Computed values

We ran DFT-PBE on TaRu2Al (space group No. 123) (+1.5% axial strain in the [100] direction) and found that its unit cell dimension c is 6.072 Å, its mass per unit volume is 11.42 g/cm3, its mean nearest-neighbor separation is 2.678 Å, its shortest Ru nearest-neighbour distance is 2.670 Å, its longest Ru bond length in the first coordination shell is 3.164 Å and its mean ε_trans is -0.378 %. We ran PET-OMat-S (machine-learned potential) on NbTiV2Si4 (space group No. 47) ((010)-plane biaxial strain: +2%) and found that its mean atomic volume is 14.4 Å3/atom.